Simulation summary

Task: estimate the PET-OMAD-S (machine-learned potential) result for beta-Sn$_{3}$N$_{4}$ (remark: without LO-TO splitting).
Answer: highest Γ-point phonon frequency 755 cm⁻¹